ZrAgAl (space group P-6m2), (11-20) surface, 6.7 Å film
functional: r2SCAN+rVV10+SOC
work function Φ: 4.31 eV

Mg3Ga (space group Pm-3m), (111) slab, thickness t = 12.4 Å
functional: HISS
work function Φ: 3.81 eV

Co5Pd3 (space group P3m1), (11-20) slab, thickness t = 6.5 Å
functional: HSE06
remark: doubtful: the run may have ended in a false, metastable or unconverged electronic or spin state
work function Φ: 4.28 eV

Ba2Pt4InSn (space group P-3m1), (10-10) slab, thickness t = 12.0 Å
functional: HSE12
work function Φ: 3.40 eV